Relaxed structures from a DFT study of these cases:
- an O vacancy with added 2 H near the interface of orthorhombic HfO2(100) on amorphous SiO2
- an O vacancy near the interface of orthorhombic HfO2(100) on amorphous SiO2

They can include metastable forms and reference structures, such as a clean host or a free molecule. Learned potentials proposed many of the starting structures, and made any amorphous part.

A periodic cell (H2Hf50O173Si37, charge +1, net moment 1 μB), relaxed in HSE06:
262
Lattice="11.2608 0 0 0.0512 11.2991 0 0 0 25.829" pbc="T T T"
O 9.65 7.975 0.015
O 11.174 10.229 0.047
O 6.729 1.073 0.132
O 2.877 6.017 0.162
O 4.941 7.651 0.22
O 9.284 1.895 0.276
O 0.34 6.762 0.333
O 7.242 8.847 0.272
O 4.885 4.15 0.426
O 2.457 10.924 0.398
Hf 2.415 1.837 0.945
Hf 9.084 4.108 0.937
Hf 1.094 4.953 0.94
Hf 3.553 9.292 1.082
Hf 11.258 8.574 1.189
Hf 5.897 2.787 1.34
Hf 4.625 5.879 1.278
Hf 6.814 10.69 1.252
Hf 10.431 0.609 1.431
Hf 8.202 7.38 1.402
O 4.235 1.606 1.795
O 10.872 3.699 1.848
O 8.765 10.705 1.759
O 6.556 6.192 1.884
O 1.857 8.432 1.905
O 7.68 3.324 2.411
O 2.024 3.395 2.433
O 5.328 10.062 2.407
O 0.948 1.095 2.465
O 8.861 5.59 2.577
O 4.159 7.886 2.647
O 9.896 7.904 2.557
O 6.48 1.017 2.713
O 3.233 5.57 2.662
O 11.004 10.191 2.678
O 5.306 3.984 3.037
O 0.732 6.118 2.955
O 7.489 8.632 2.998
O 3.026 10.687 3.042
O 9.777 1.623 3.115
Hf 4.606 0.514 3.595
Hf 0.271 2.837 3.602
Hf 7.036 5.093 3.63
Hf 2.421 7.295 3.602
Hf 9.245 9.658 3.703
Hf 7.932 1.805 4.005
Hf 3.43 4.054 4
Hf 10.271 6.276 4.005
Hf 5.64 8.56 3.955
Hf 1.267 10.837 3.98
O 3.49 1.96 4.475
O 10.31 4.219 4.526
O 5.814 6.499 4.487
O 1.262 8.752 4.513
O 8.077 11.056 4.533
O 0.516 1.29 5.048
O 7.288 3.553 5.049
O 5.052 10.317 5.021
O 2.75 5.803 5.113
O 9.542 8.074 5.05
O 1.676 3.539 5.205
O 8.441 5.805 5.205
O 3.939 8.051 5.249
O 6.16 1.293 5.294
O 10.678 10.34 5.255
O 4.667 4.25 5.717
O 0.17 6.508 5.731
O 6.931 8.793 5.687
O 2.447 11.044 5.738
O 9.132 2.014 5.763
Hf 4.566 6.319 6.249
Hf 0.082 8.597 6.247
Hf 2.299 1.795 6.259
Hf 9.081 4.067 6.266
Hf 6.832 10.847 6.255
Hf 10.329 0.623 6.606
Hf 5.849 2.865 6.626
Hf 1.362 5.112 6.633
Hf 8.094 7.398 6.574
Hf 3.631 9.634 6.599
O 6.403 6.22 7.117
O 1.917 8.494 7.13
O 4.121 1.739 7.18
O 10.902 3.954 7.174
O 8.648 10.781 7.174
O 0.837 1.138 7.648
O 9.868 7.935 7.637
O 5.39 10.198 7.636
O 7.618 3.428 7.702
O 3.153 5.634 7.678
O 8.758 5.666 7.823
O 11.019 10.173 7.811
O 6.506 1.142 7.926
O 1.994 3.371 7.877
O 4.262 7.941 7.856
O 7.506 8.524 8.34
O 9.743 1.731 8.427
O 5.267 3.946 8.398
O 0.774 6.235 8.352
O 3.055 10.769 8.377
Hf 9.209 9.685 8.847
Hf 4.727 0.619 8.899
Hf 0.186 2.857 8.911
Hf 6.934 5.204 8.879
Hf 2.495 7.404 8.852
Hf 10.175 6.391 9.167
Hf 1.209 10.817 9.174
Hf 7.885 1.93 9.303
Hf 3.442 4.04 9.257
Hf 5.684 8.652 9.27
O 5.666 6.561 9.691
O 1.238 8.75 9.664
O 10.304 4.336 9.824
O 3.53 1.954 9.931
O 8.268 11.221 9.97
O 0.574 1.241 10.249
O 2.726 5.8 10.223
O 9.58 8.124 10.229
O 5.136 10.417 10.22
O 10.668 10.327 10.334
O 7.264 3.716 10.382
O 8.392 5.952 10.388
O 1.621 3.527 10.491
O 6.148 1.449 10.568
O 3.872 8.152 10.557
O 4.611 4.279 11.023
O 0.035 6.53 11.036
O 6.959 8.901 10.956
O 9.06 2.208 11.091
O 2.286 10.843 11.118
Hf 4.454 6.36 11.422
Hf 0.133 8.646 11.407
Hf 2.262 1.585 11.461
Hf 9.009 4.257 11.469
Hf 9.801 0.392 11.605
Hf 6.659 10.917 11.623
Hf 1.241 5.133 11.703
Hf 8.208 7.546 11.835
Hf 5.906 3.049 12.068
O 6.379 6.309 12.146
O 1.79 8.273 12.34
Hf 3.338 9.48 12.288
O 10.865 3.899 12.424
O 8.382 10.937 12.56
O 2.866 5.828 12.769
O 3.485 1.012 12.946
O 9.89 8.24 12.871
O 10.965 10.44 12.915
O 8.824 5.79 12.979
O 6.082 1.262 13.074
H 10.283 1.629 13.116
O 1.925 3.267 13.094
O 5.165 10.35 13.057
Si 0.23 2.619 13.234
O 7.496 3.791 13.176
O 4.597 7.625 13.195
O 4.547 3.454 13.529
O 7.276 8.205 13.545
Si 6.1 7.151 13.572
Si 4.8 0.512 13.765
O 0.734 5.901 13.821
Si 10.319 9.383 13.983
Si 7.848 5.118 14.126
H 11.252 6.459 14.071
O 2.764 9.866 14.186
Si 3.137 3.477 14.279
Si 2.308 6.152 14.295
O 6.503 5.938 14.607
O 0.111 2.678 14.814
O 0.33 8.753 14.761
O 2.835 4.86 15.078
O 9.194 9.644 15.109
O 2.508 7.444 15.187
Si 1.894 8.961 15.172
O 4.793 0.699 15.382
O 2.88 2.345 15.4
O 8.746 4.965 15.454
O 0.386 0.298 15.984
Si 11.141 1.817 16.147
Si 4.11 1.861 16.328
O 9.55 1.745 16.437
O 9.512 7.349 16.366
O 5.044 3.189 16.504
Si 9.192 8.937 16.587
Si 9.407 5.771 16.712
O 1.793 9.523 16.699
O 10.816 5.04 17.038
Si 0.561 10.47 17.159
O 0.622 2.654 17.311
O 7.483 3.087 17.263
O 7.766 9.114 17.376
O 10.424 9.651 17.377
Si 8.723 2.204 17.746
Si 6.033 3.595 17.72
O 3.667 1.426 17.829
Si 11.091 3.823 18.098
O 6.094 5.164 18.136
O 8.619 5.595 18.084
O 0.807 0.013 18.506
O 8.18 0.915 18.534
O 9.727 3.115 18.64
Si 7.058 8.912 18.853
O 5.564 2.744 19.006
Si 7.328 5.821 18.997
O 5.445 9.039 19.135
Si 4.243 1.866 19.302
O 0.691 4.322 19.335
O 7.311 7.391 19.285
O 1.285 6.886 19.671
O 7.757 9.981 19.84
Si 8.437 0.113 19.908
O 0.556 9.345 20.046
Si 0.327 10.921 19.982
O 4.681 0.549 20.097
O 10.042 11.216 20.146
O 3.3 2.687 20.349
O 7.474 5.078 20.413
Si 1.175 5.43 20.368
O 3.082 8.717 20.387
Si 1.553 8.217 20.553
Si 4.686 8.783 20.568
O 2.642 5.109 20.925
O 1.022 0.445 21.131
O 7.928 1.004 21.13
O 5.093 4.365 21.186
O 5.189 7.44 21.322
Si 3.582 3.912 21.406
Si 4.694 0.188 21.678
Si 6.586 4.642 21.688
O 0.189 5.514 21.652
O 5.078 9.921 21.654
O 1.073 7.931 22.077
O 7.225 3.298 22.284
O 3.284 0.442 22.364
Si 7.238 1.699 22.377
O 5.756 1.08 22.502
Si 1.714 0.661 22.553
O 6.492 5.794 22.823
Si 0.453 6.618 22.812
Si 5.458 7.04 22.868
O 3.389 3.664 23.002
O 1.409 2.133 23.151
O 4.081 6.713 23.632
O 8.095 1.397 23.728
O 10.355 6.762 23.668
O 6.166 8.239 23.723
O 1.257 10.881 23.661
O 1.61 6.219 23.851
Si 2.534 2.848 24.112
Si 2.82 6.96 24.645
O 3.335 1.747 24.958
Si 7.92 1.911 25.225
O 2.647 8.481 25.163
Si 5.872 8.684 25.226
Si 1.159 11.067 25.242
Si 10.15 6.43 25.252
O 1.888 3.573 25.475
O 10.643 4.781 25.503
O 7.432 3.408 25.601
O 5.203 10.104 25.627
O 0.6 1.232 25.768
O 8.609 5.885 25.809

A periodic cell (H2Hf50O173Si37), relaxed in HSE06:
262
Lattice="11.2608 0 0 0.0512 11.2991 0 0 0 25.829" pbc="T T T"
O 9.643 7.969 0.009
O 11.176 10.222 0.037
O 6.731 1.064 0.109
O 2.867 6.016 0.154
O 4.922 7.652 0.225
O 9.283 1.885 0.259
O 0.336 6.76 0.323
O 7.231 8.844 0.278
O 4.886 4.155 0.41
O 2.457 10.931 0.396
Hf 2.407 1.838 0.944
Hf 9.077 4.102 0.935
Hf 1.088 4.954 0.954
Hf 3.545 9.305 1.114
Hf 11.254 8.57 1.187
Hf 5.89 2.786 1.327
Hf 4.615 5.876 1.281
Hf 6.812 10.694 1.256
Hf 10.428 0.604 1.428
Hf 8.196 7.375 1.405
O 8.761 10.7 1.748
O 4.231 1.605 1.784
O 10.865 3.691 1.839
O 6.548 6.192 1.876
O 1.849 8.43 1.91
O 7.671 3.32 2.396
O 2.015 3.39 2.423
O 5.328 10.055 2.411
O 0.945 1.089 2.454
O 8.852 5.587 2.572
O 9.892 7.899 2.554
O 6.472 1.018 2.699
O 3.214 5.564 2.652
O 4.149 7.882 2.654
O 10.996 10.188 2.673
O 0.72 6.11 2.945
O 5.296 3.99 3.018
O 7.487 8.622 2.998
O 3.025 10.677 3.025
O 9.768 1.619 3.102
Hf 4.607 0.512 3.599
Hf 0.263 2.832 3.604
Hf 7.029 5.091 3.631
Hf 2.413 7.292 3.615
Hf 9.24 9.65 3.71
Hf 7.926 1.799 4.005
Hf 3.426 4.051 4.003
Hf 10.264 6.27 4.013
Hf 5.637 8.553 3.967
Hf 1.264 10.827 3.981
O 3.485 1.957 4.461
O 10.298 4.213 4.514
O 5.806 6.492 4.479
O 1.256 8.748 4.513
O 8.063 11.051 4.517
O 0.509 1.28 5.028
O 7.278 3.546 5.036
O 9.533 8.069 5.05
O 5.043 10.314 5.021
O 2.745 5.797 5.106
O 1.667 3.535 5.192
O 8.436 5.798 5.205
O 3.931 8.046 5.248
O 6.147 1.288 5.279
O 10.68 10.329 5.251
O 4.656 4.242 5.711
O 0.173 6.507 5.721
O 6.919 8.785 5.686
O 2.449 11.04 5.726
O 9.124 2.006 5.751
Hf 2.29 1.793 6.261
Hf 9.062 4.061 6.273
Hf 4.556 6.316 6.263
Hf 0.068 8.593 6.267
Hf 6.819 10.847 6.267
Hf 10.318 0.607 6.607
Hf 5.837 2.852 6.636
Hf 1.362 5.109 6.637
Hf 8.087 7.393 6.59
Hf 3.626 9.633 6.612
O 6.398 6.195 7.108
O 1.909 8.495 7.133
O 8.645 10.751 7.138
O 4.103 1.738 7.188
O 10.889 3.956 7.156
O 0.829 1.133 7.618
O 9.864 7.918 7.634
O 5.383 10.197 7.641
O 7.606 3.423 7.692
O 3.144 5.635 7.668
O 8.749 5.66 7.835
O 4.257 7.937 7.844
O 10.999 10.173 7.828
O 6.483 1.152 7.906
O 1.988 3.368 7.856
O 0.765 6.221 8.348
O 7.49 8.498 8.333
O 9.727 1.716 8.404
O 5.257 3.929 8.407
O 3.047 10.759 8.382
Hf 4.71 0.626 8.946
Hf 0.172 2.853 8.886
Hf 6.923 5.197 8.889
Hf 2.489 7.397 8.861
Hf 9.174 9.685 8.87
Hf 10.179 6.376 9.19
Hf 1.212 10.801 9.195
Hf 7.888 1.888 9.306
Hf 3.44 3.979 9.283
Hf 5.666 8.662 9.28
O 5.643 6.554 9.674
O 1.199 8.73 9.657
O 10.273 4.316 9.823
O 8.123 11.174 9.827
O 3.482 1.933 9.976
O 0.542 1.237 10.184
O 2.723 5.76 10.21
O 9.579 8.105 10.223
O 5.132 10.416 10.234
O 1.565 3.504 10.435
O 7.275 3.697 10.373
O 8.381 5.94 10.408
O 10.627 10.341 10.37
O 6.141 1.446 10.543
O 3.833 8.152 10.515
O 6.979 8.897 10.939
O 4.608 4.278 11.049
O 9.088 2.184 11.13
O 0.061 6.499 11.062
O 2.199 10.834 11.141
Hf 4.407 6.379 11.406
Hf 0.127 8.625 11.425
Hf 8.992 4.244 11.482
Hf 2.131 1.616 11.583
Hf 6.76 10.915 11.601
Hf 10.108 0.484 11.692
Hf 1.274 5.043 11.697
Hf 8.196 7.538 11.837
Hf 5.931 3.016 12.038
O 6.336 6.384 12.104
O 10.837 3.953 12.441
O 1.776 8.31 12.355
Hf 3.313 9.536 12.357
O 8.514 11.046 12.453
H 0.38 1.383 12.555
O 2.782 5.922 12.775
O 3.496 0.874 12.933
O 2.202 3.295 12.919
O 9.858 8.222 12.864
O 6.139 1.214 13.028
O 8.735 5.805 13.031
O 10.992 10.373 12.986
O 4.536 7.702 13.133
O 5.228 10.304 13.065
O 7.462 3.81 13.201
Si 6.028 7.23 13.521
O 7.248 8.232 13.546
O 4.721 3.339 13.577
Si 4.861 0.474 13.734
O 0.749 5.39 14.049
Si 10.292 9.318 14.005
Si 11.052 4.031 14.061
Si 7.688 5.179 14.142
Si 3.251 3.402 14.186
Si 2.283 5.983 14.346
O 2.755 9.763 14.277
O 6.299 5.974 14.53
O 0.285 2.628 14.669
H 9.789 4.243 14.676
O 0.266 8.7 14.832
O 3.066 4.786 15.04
O 9.148 9.626 15.106
O 2.363 7.303 15.217
Si 1.834 8.855 15.216
O 4.878 0.678 15.357
O 2.956 2.303 15.35
O 8.371 5.176 15.619
O 0.477 0.313 15.967
Si 11.264 1.844 16.051
Si 4.181 1.84 16.289
O 9.657 1.803 16.342
O 5.124 3.158 16.511
O 9.483 7.402 16.508
Si 9.156 8.993 16.61
O 1.738 9.454 16.743
Si 9.309 5.826 16.774
O 10.707 4.986 16.9
O 0.704 2.727 17.217
Si 0.558 10.489 17.152
O 7.558 3.035 17.272
O 7.723 9.185 17.386
O 10.375 9.754 17.374
Si 8.823 2.158 17.685
Si 6.11 3.553 17.724
O 3.723 1.412 17.798
Si 11.102 3.839 18.015
O 6.183 5.121 18.157
O 8.72 5.589 18.242
O 0.776 0.056 18.499
O 8.318 0.843 18.459
O 9.812 3.051 18.611
Si 7.041 8.941 18.861
O 5.624 2.707 19.013
Si 7.361 5.827 19.052
O 0.679 4.415 19.233
O 5.432 9.06 19.16
Si 4.28 1.85 19.276
O 7.295 7.409 19.255
O 1.315 6.917 19.664
Si 8.466 0.119 19.894
O 7.749 10.002 19.857
O 0.58 9.366 20.013
Si 0.334 10.941 19.981
O 4.681 0.531 20.091
O 10.051 11.2 20.234
O 3.329 2.682 20.312
Si 1.175 5.453 20.33
O 3.086 8.735 20.437
O 7.476 5.141 20.495
Si 1.554 8.24 20.559
Si 4.691 8.793 20.596
O 2.63 5.084 20.885
O 1.057 0.452 21.12
O 7.916 1.08 21.052
O 5.09 4.374 21.182
O 5.204 7.445 21.335
Si 3.581 3.902 21.382
O 0.19 5.527 21.618
Si 4.701 0.195 21.677
Si 6.566 4.658 21.731
O 5.087 9.928 21.682
O 1.029 7.951 22.067
O 7.216 3.314 22.31
O 3.299 0.464 22.372
Si 7.252 1.713 22.353
O 5.776 1.085 22.483
Si 1.725 0.668 22.554
Si 0.435 6.621 22.797
O 6.446 5.787 22.882
Si 5.438 7.054 22.891
O 3.377 3.661 22.979
O 1.402 2.137 23.146
O 4.047 6.747 23.628
O 8.108 1.391 23.7
O 10.338 6.743 23.655
O 6.154 8.25 23.737
O 1.267 10.882 23.655
O 1.597 6.235 23.833
Si 2.528 2.856 24.108
Si 2.793 6.977 24.654
O 3.334 1.756 24.95
Si 7.923 1.902 25.205
Si 10.143 6.424 25.249
O 2.618 8.493 25.177
Si 5.857 8.688 25.242
Si 1.161 11.062 25.239
O 1.882 3.579 25.469
O 10.638 4.779 25.501
O 7.433 3.399 25.58
O 5.19 10.108 25.637
O 0.597 1.229 25.756
O 8.602 5.879 25.805

A periodic cell (H2Hf50O173Si37), relaxed in HSE06:
262
Lattice="11.2608 0 0 0.0512 11.2991 0 0 0 25.829" pbc="T T T"
O 9.643 7.978 0.019
O 11.168 10.225 0.045
O 6.719 1.072 0.132
O 2.874 6.011 0.185
O 4.937 7.638 0.225
O 9.276 1.899 0.278
O 0.331 6.765 0.343
O 7.235 8.845 0.262
O 4.88 4.153 0.418
O 2.451 10.92 0.396
Hf 2.402 1.839 0.947
Hf 9.073 4.114 0.945
Hf 1.086 4.954 0.952
Hf 3.547 9.29 1.089
Hf 11.249 8.578 1.199
Hf 5.886 2.791 1.343
Hf 4.622 5.87 1.3
Hf 6.806 10.686 1.255
Hf 10.421 0.612 1.435
Hf 8.193 7.386 1.406
O 4.224 1.611 1.788
O 10.861 3.699 1.847
O 8.757 10.709 1.751
O 6.555 6.197 1.884
O 1.85 8.434 1.903
O 7.669 3.326 2.412
O 2.012 3.399 2.426
O 5.312 10.062 2.399
O 0.94 1.098 2.46
O 8.854 5.593 2.574
O 4.148 7.885 2.647
O 9.884 7.909 2.561
O 6.467 1.018 2.71
O 3.216 5.573 2.671
O 10.991 10.196 2.679
O 5.292 4.006 3.021
O 0.72 6.12 2.952
O 7.476 8.649 2.985
O 3.015 10.689 3.036
O 9.766 1.625 3.112
Hf 4.595 0.518 3.599
Hf 0.26 2.841 3.608
Hf 7.03 5.1 3.639
Hf 2.411 7.3 3.612
Hf 9.237 9.662 3.713
Hf 7.92 1.809 4.011
Hf 3.418 4.06 4.011
Hf 10.262 6.281 4.013
Hf 5.63 8.564 3.96
Hf 1.258 10.84 3.984
O 3.48 1.967 4.464
O 10.298 4.223 4.52
O 5.803 6.506 4.479
O 1.247 8.757 4.507
O 8.066 11.06 4.528
O 0.505 1.294 5.04
O 7.274 3.558 5.045
O 9.528 8.08 5.05
O 5.041 10.321 5.014
O 2.736 5.809 5.117
O 1.665 3.543 5.2
O 8.432 5.809 5.2
O 3.926 8.055 5.242
O 6.15 1.297 5.287
O 10.67 10.344 5.258
O 4.656 4.257 5.707
O 0.162 6.516 5.724
O 6.922 8.798 5.675
O 2.44 11.052 5.727
O 9.122 2.019 5.757
Hf 2.284 1.801 6.266
Hf 9.069 4.073 6.277
Hf 4.55 6.328 6.26
Hf 0.068 8.604 6.261
Hf 6.82 10.853 6.26
Hf 10.318 0.631 6.619
Hf 5.832 2.871 6.633
Hf 1.35 5.12 6.643
Hf 8.083 7.405 6.583
Hf 3.615 9.64 6.605
O 6.392 6.223 7.105
O 1.904 8.505 7.123
O 4.111 1.734 7.164
O 10.893 3.96 7.166
O 8.635 10.789 7.171
O 0.829 1.145 7.637
O 9.858 7.938 7.633
O 5.377 10.2 7.626
O 7.605 3.426 7.693
O 3.141 5.643 7.677
O 8.741 5.668 7.814
O 4.246 7.944 7.843
O 10.999 10.184 7.822
O 6.495 1.141 7.913
O 1.989 3.379 7.876
O 0.761 6.241 8.338
O 7.494 8.534 8.326
O 9.739 1.736 8.419
O 5.246 3.95 8.386
O 3.04 10.777 8.367
Hf 4.719 0.623 8.895
Hf 0.192 2.87 8.927
Hf 6.913 5.206 8.883
Hf 2.483 7.412 8.87
Hf 9.199 9.694 8.864
Hf 10.165 6.391 9.172
Hf 1.2 10.82 9.194
Hf 7.882 1.923 9.301
Hf 3.416 4.068 9.286
Hf 5.669 8.649 9.271
O 5.655 6.569 9.673
O 1.203 8.752 9.65
O 10.276 4.329 9.811
O 3.546 1.961 9.931
O 8.244 11.214 9.966
O 0.59 1.264 10.224
O 2.714 5.824 10.224
O 9.555 8.129 10.214
O 5.122 10.422 10.209
O 7.255 3.709 10.366
O 8.375 5.948 10.376
O 10.652 10.343 10.371
O 1.631 3.533 10.507
O 3.859 8.174 10.532
O 6.135 1.448 10.55
O 6.944 8.896 10.944
O 4.62 4.293 11.006
O 11.27 6.538 11.006
O 9.034 2.188 11.075
O 2.265 10.851 11.093
Hf 2.271 1.614 11.449
Hf 4.414 6.383 11.43
Hf 0.116 8.627 11.416
Hf 8.99 4.244 11.461
Hf 6.643 10.91 11.606
Hf 9.777 0.392 11.673
Hf 1.186 5.163 11.82
Hf 8.193 7.537 11.833
Hf 5.876 3.043 12.053
O 6.35 6.317 12.135
O 1.796 8.278 12.303
Hf 3.324 9.512 12.312
O 10.835 3.793 12.383
O 8.35 10.921 12.571
H 0.654 1.275 12.651
O 2.941 5.774 12.775
O 9.851 8.263 12.848
O 3.472 0.893 12.919
O 6.074 1.25 13.05
O 8.786 5.771 12.952
O 10.934 10.447 12.968
O 1.854 3.15 13.093
O 5.197 10.321 13.066
H 10.004 1.749 13.23
O 7.449 3.785 13.17
O 4.59 7.676 13.164
Si 0.103 2.552 13.298
O 4.464 3.345 13.483
O 7.269 8.197 13.543
Si 6.073 7.164 13.556
O 0.723 5.782 13.703
Si 4.809 0.486 13.751
Si 10.305 9.348 14.001
Si 7.812 5.119 14.107
O 2.76 9.8 14.212
Si 3.061 3.401 14.26
Si 2.196 6.038 14.267
O 6.468 5.942 14.59
O 0.314 8.744 14.777
O 0.112 2.611 14.879
O 2.788 4.768 15.074
O 9.183 9.616 15.134
O 2.471 7.34 15.152
Si 1.885 8.855 15.165
O 4.813 0.675 15.369
O 2.853 2.259 15.393
O 8.701 4.949 15.439
O 0.41 0.238 16.032
Si 11.136 1.743 16.203
Si 4.103 1.823 16.307
O 9.503 7.321 16.387
O 9.541 1.648 16.487
O 5.017 3.167 16.481
Si 9.2 8.905 16.604
Si 9.402 5.738 16.681
O 1.809 9.413 16.703
O 10.787 4.968 17.023
O 7.462 3.058 17.218
Si 0.6 10.378 17.17
O 0.589 2.585 17.383
O 7.774 9.101 17.399
O 10.44 9.6 17.404
Si 8.678 2.165 17.748
Si 6.017 3.579 17.681
O 3.679 1.388 17.818
Si 11.042 3.782 18.112
O 6.087 5.147 18.101
O 8.614 5.567 18.066
O 0.954 11.186 18.528
O 8.066 0.915 18.556
O 9.67 3.081 18.651
Si 7.059 8.89 18.865
O 5.554 2.746 18.985
Si 7.322 5.794 18.967
O 5.444 9.032 19.148
Si 4.246 1.851 19.282
O 7.292 7.36 19.283
O 0.62 4.314 19.354
O 1.243 6.879 19.689
Si 8.417 0.098 19.899
O 7.768 9.947 19.864
Si 0.321 10.896 19.982
O 10.042 11.262 20.02
O 4.702 0.548 20.095
O 0.48 9.319 20.164
O 3.29 2.666 20.326
O 7.454 5.047 20.386
Si 1.139 5.416 20.372
O 3.053 8.717 20.36
Si 1.533 8.201 20.579
Si 4.659 8.775 20.564
O 2.615 5.083 20.898
O 0.973 0.446 21.14
O 7.953 0.951 21.168
O 5.069 4.355 21.172
O 5.148 7.431 21.325
Si 3.56 3.892 21.385
Si 4.678 0.184 21.674
Si 6.567 4.622 21.662
O 0.18 5.494 21.678
O 5.034 9.911 21.659
O 1.131 7.885 22.117
O 3.261 0.461 22.336
O 7.203 3.274 22.256
Si 7.233 1.677 22.38
Si 1.691 0.664 22.55
O 5.752 1.054 22.506
O 6.48 5.779 22.795
Si 0.465 6.588 22.84
Si 5.44 7.02 22.865
O 3.366 3.647 22.983
O 1.381 2.133 23.152
O 4.073 6.679 23.641
O 8.087 1.402 23.736
O 10.362 6.765 23.678
O 6.149 8.219 23.721
O 1.256 10.879 23.662
O 1.608 6.171 23.886
Si 2.514 2.846 24.109
Si 2.819 6.94 24.661
O 3.316 1.742 24.949
Si 7.91 1.914 25.234
O 2.647 8.466 25.159
Si 5.861 8.673 25.225
Si 1.153 11.065 25.244
Si 10.144 6.434 25.262
O 1.878 3.574 25.474
O 10.634 4.785 25.509
O 7.422 3.411 25.603
O 5.192 10.094 25.619
O 0.591 1.23 25.764
O 8.6 5.889 25.808
